Computed values

PET-OMat-S (machine-learned potential) gives Ni2CuAg (Amm2) an atomic volume of 12.7 Å³ per atom.
DFT-PBE gives Ti5NbC3N3 (P3m1) (-3% uniaxial strain along [1-100]) a mean ε_trans of 0.693 %.
DFT-PBE predicts that HgZn3S4 (P3m1) has a formation energy per atom of -0.60 eV/atom.
GFN1-xTB (tight binding) predicts that TiO2 (Fd-3m) (at 3 GPa) (remark: doubtful) has a direction-averaged hole mass mh (harmonic mean) of 2.177 m_0. Experimentally, TiO2 (anatase, I41/amd) at ambient pressure has a hole mass of 0.8 m_e (298 K).
DFT-PBEsol predicts that CoAl2 (P-3m1) has a magnetic moment of 0.12 μB per atom.
DFT (r2SCAN) predicts that LaGd3O6 (Pm) (remark: doubtful) has a direction-averaged hole mass mh (harmonic mean) of 1.236 m_0.
DFT-PBEsol predicts that Pt2MnGa (Fm-3m) has a D(E) averaged from about 0.2 eV below to about 0.2 eV above EF of 0.518 states/eV per atom, an average electron speed at the Fermi level of 6.036 10⁵ m/s, a spin polarization near the Fermi level of -18.33 % and a largest local spin magnetic moment μ_spin of 3.671 μ_B.
DFT-PBE gives CdSnO3 (R32) a minimum optical phonon frequency ω_min at the Γ point (imaginary modes negative) of 73.99 1/cm.